Simulation summary

crystal, system, theory, remark, result
the reaction CH3CHCHC* → CH3CCHC* + H* on Co/Si-terminated CoSi2(110), -, optB88-vdW//rev-vdW-DF2, not checked against measurements, reaction energy with each species adsorbed separately 0.06 eV
"hydroxylated MgO(111), with 13.1 bridging OH per nm²", "reaction O-H* + O-Mg(EtCp)* → (O)2Mg* + EtCpH (later ligand exchange; following O-H* + Mg(EtCp)2 → O-Mg(EtCp)* + EtCpH; the grafted Mg is bonded to one O and two OH of the surface), 0.91 nm² cell", r²SCAN+rVV10, not checked against measurements, energy of the separated products relative to the initial state 2.81 eV
reaction Ni(EtCp)2* + H* → Ni(EtCp)* + EtCpH* on Ni/Si-terminated NiSi(010) (axes b < a < c), EtCpH: 1-ethylcyclopentadiene, rev-vdW-DF2, this method puts whole depositions too far uphill, reaction energy with each species adsorbed separately -2.61 eV
a-SiO2 surface at a coverage of 4.1 F nm⁻², "etch step (*O)SiF3 + *Si-F → *O-*Si + SiF4(g) (SiF4 leaving, with a neighbour's F; once the site has reacted with 2 HF), at the Si that starts bonded to F at 1.56, F at 1.57, F at 1.57 and O at 1.60 Å, whose 1.60 Å bond breaks, 1.45 nm² cell", HSE06-D3(BJ)//r²SCAN+rVV10 with a CCSD(T) cluster correction, "r2SCAN+rVV10 missed its lab check on desorption; one patch of a glass that a learned potential made; one site of one small amorphous model; the surface is metastable, as it has a lower form", energy change on reaction to the separated products 2.62 eV; desorption energy of the gas-phase product 0.45 eV
"Ge(100)-(2×1), with one H on each dimer atom", "etch step (*Ge)GeBr3 → *GeBr + GeBr2(g) (GeBr2 leaving; once the site has reacted with 2 HBr), 1.28 nm² cell", HSE06-D3(BJ)//r²SCAN+rVV10 with a ωB97M-V cluster correction, r2SCAN+rVV10 missed its lab check on desorption; may include the relief of strain in an etched pit, energy change on reaction to the separated products 1.08 eV
the reaction N2O* → N2* + O* on Ir(111) precovered with 2.9 CH2CHCH2 per nm², 1.03 nm² cell, optB88-vdW//rev-vdW-DF2, not checked against measurements, reaction energy with each species adsorbed separately -1.94 eV
decomposition of chemisorbed or physisorbed CH3CHO to surface-bound CH3CO and H on Al/Ru-terminated RuAl(110), -, rev-vdW-DF2, not checked against measurements, reaction energy with each species adsorbed separately -0.60 eV
CHNH(ads) → CH(ads) + NH(ads) on Ni2Al3(10-11) with Al termination, -, optB88-vdW//rev-vdW-DF2, not checked against measurements, reaction energy with each species adsorbed separately -1.33 eV
bond-breaking step HCOOH* → HCOO* + hydrogen adatom on ruthenium (0001) with a preadsorbed CO density of 5.9 nm⁻², 1.02 nm² cell, optB88-vdW//rev-vdW-DF2, not checked against measurements, reaction energy with each species adsorbed separately -0.93 eV
(111)-oriented β-PbF2 surface, "ligand transfer F* + SiHCl(CH3)2 → Cl* + SiHF(CH3)2, which hands Cl to a top Pb atom (originally bonded to 7 F), 1.35 nm² cell", r²SCAN+rVV10, not checked against measurements; may include a rearrangement of the surface, "reaction energy with products still adsorbed, relative to the separated reactants -1.22 eV"
reaction Al(dmap)* → Al* + dmap* on Al/Cu-terminated θ-CuAl2(101), dmap: 1-dimethylamino-2-propoxide, RPBE//rev-vdW-DF2, this method puts whole depositions too far uphill, reaction energy with each species adsorbed separately 0.58 eV
CHOH(ads) → COH(ads) + H(ads) on the Rh(100) surface, -, rev-vdW-DF2, not checked against measurements, reaction energy with each species adsorbed separately -0.70 eV
surface decomposition of CH2CHCH* to CHCHCH* + H* on the Al termination of NiAl(100), -, RPBE//rev-vdW-DF2, not checked against measurements, reaction energy with each species adsorbed separately -0.60 eV
hydroxylated rutile-SnO2(110) carrying 4.7 terminal OH nm⁻² and 4.7 bridging OH nm⁻², "reaction O-Sn(NMe2)3* + O3 → O-Sn(NMe2)2(NMeCH2-OOOH)* (oxidant's insertion; following O-H* + Sn(NMe2)4 → O-Sn(NMe2)3* + HNMe2; the grafted Sn is bonded to one O and one OH of the surface), 1.29 nm² cell", r²SCAN+rVV10, not checked against measurements; sensitive to the slab's thickness; the starting surface has a lower form, "energy of reaction, from isolated reactants to product -2.76 eV"
glassy Zn2SiO4, "reaction Zn-O + HF → Zn-F + H-O of one molecule with one Zn-O bond, lowest found in a search over such bonds", r²SCAN on r²SCAN+rVV10 geometries, the same calculation in r2SCAN+rVV10 missed its lab check on reaction energies; a learned potential made the glass; the search is unsure in glasses with a metal; the attacked bond doesn't fully break, reaction energy relative to the gas-phase molecule and the pristine glass (negative = exothermic) -1.58 eV
F-covered Nb(110) (7.3 F atoms per nm² on the terrace), "etch step *NbOF + *F → NbOF2(g) (the Nb is an adatom, and takes F from the terrace), 1.23 nm² cell", rev-vdW-DF2//r²SCAN+rVV10, not checked against measurements; its electronic state is in doubt, reaction energy with the adsorbed products as the final state 0.24 eV
reaction SiClOCH(CH3)2* → CH3CH(CH3)O* + SiCl* on Si/Ti-terminated C54-TiSi2(131) (axes a < b < c), -, optB88-vdW//rev-vdW-DF2, not checked against measurements, reaction energy with each species adsorbed separately 0.00 eV
hydroxylated (0001) slab of hexagonal La2O3 bearing 10.0 OH per square nanometer of surface, "reaction OH* + NH3 → NH2* + H2O (surface group's replacement), 1.20 nm² cell", r²SCAN+rVV10, not checked against measurements; the product isn't quite the equation's, "reaction energy ΔE, separated reactants → separated products 1.68 eV; energy change from separated reactants to products still adsorbed on the surface 0.76 eV; desorption energy of the gaseous product 0.92 eV"
reaction Si3H8* → SiH3SiHSiH3* + H* on Si-terminated PtSi(011) (axes b < a < c) precovered with 3.8 CH2CHCH2 per nm², 1.58 nm² cell, rev-vdW-DF2, not checked against measurements, reaction energy with each species adsorbed separately -0.49 eV
α-Al2O3(0001) bearing 15.3 bridging OH per nm² (hydroxylated), "reaction O-H* + (O)2Si(OEt)2* → (O)3Si(OEt)* + EtOH (later ligand exchange; following O-H* + Si(OEt)4 → O-Si(OEt)3* + EtOH and then O-H* + O-Si(OEt)3* → (O)2Si(OEt)2* + EtOH; the grafted Si is bonded to two O of the surface), 1.37 nm² cell", r²SCAN+rVV10, not checked against measurements, "energy of the separated products relative to the initial state 1.12 eV; reaction energy to the infinitely separated products, at the most favorable site found 1.00 eV; ΔE to the adsorbed products (before desorption) 0.61 eV; desorption energy of the gas-phase product 0.51 eV"
NH2* → NH* + H* step on Al-terminated D0₂₃-ZrAl3(110), -, r²SCAN+rVV10//rev-vdW-DF2, not checked against measurements, reaction energy with each species adsorbed separately 0.23 eV
CH3N(C)CH2CNC(ads) → CH3N(C)CHCNC(ads) + H(ads) on the Co(0001) surface, -, optB88-vdW//rev-vdW-DF2, not checked against measurements, reaction energy with each species adsorbed separately -0.18 eV
bixbyite-structure In2O3(111) surface hydroxylated with 3.4 bridge-bonded OH per nm², "reaction O-H* + Ti(NMe2)4 → O-Ti(NMe2)3* + HNMe2 (first ligand exchange), 1.78 nm² cell", RPBE//r²SCAN+rVV10, not checked against measurements; other bonds change too, "reaction energy ΔE, separated reactants → separated products -0.25 eV; energy change from separated reactants to products still adsorbed on the surface 0.20 eV; desorption energy of the gaseous product -0.46 eV"
"H loss from cyclo[CH(CH3)CH2N(CH3)2SiHO]* to the surface, giving cyclo[CH(CH3)CH2N(CH3)2SiO]* + H*, on Ni(111)", -, RPBE//rev-vdW-DF2, not checked against measurements, reaction energy with each species adsorbed separately -0.35 eV